Cu$_{2}$Bi$_{2}$HfO$_{4}$SeS (Cmcm) by SCAN0 (remark: doubtful: it includes the strain energy of another functional's geometry) -> energy of mixing from Cu2Bi2HfO4Se2 and Cu2Bi2HfO4S2 in the I4/mmm structure 3.107 meV/atom